Calculated properties

We ran HSE06-D3(BJ)//r2SCAN+rVV10 on the reaction Al(CH3)3* → Al vacancy + Al(CH3)3(g) at a top Al atom (originally bonded to 5 F) on α-AlF3(11-20) (1.39 nm² cell) (remark: not checked against measurements; a state may be metastable; includes a rearrangement of the surface) and found that its E_des(etch product) is 1.99 eV. We ran RPBE//r2SCAN+rVV10 on the reaction Al(hfac)2* + F* → Al vacancy + AlF(hfac)2(g) at a top Al atom (originally bonded to 3 F and 3 O) on F-terminated α-Al2O3(0001) (10.2 F/nm²) (rebuilt surface, 1.37 nm² simulation cell) (remark: not checked against measurements; a state may be metastable; the starting site has a lower form; the surface has many rebuilt forms, and lower ones may exist) and found that its E_des(etch product) is 1.16 eV. When the reaction Hf(OCH3)4* → Hf vacancy + Hf(OCH3)4(g) at a top Hf atom (originally bonded to 5 F and 1 O) on amorphous HfO2 with 6.7 F per nm² (1.19 nm² cell) is calculated with HSE06-D3(BJ)//r2SCAN+rVV10 (remark: not checked against measurements; one patch of a glass that a learned potential made; the surface is metastable, as it has a lower form), the E_des(etch product) is 5.22 eV.